* CsSnCl₃ in I4/mcm, constrained to the CsSnBr₃ lattice: r²SCAN (remark: without LO-TO splitting) highest-frequency Γ mode without LO–TO splitting 201 cm⁻¹
* Hf₆NiPt in Pm3̄: PBEsol wavenumber of the lowest-lying optical phonon at the Brillouin zone centre (negative if imaginary) 67.83 cm⁻¹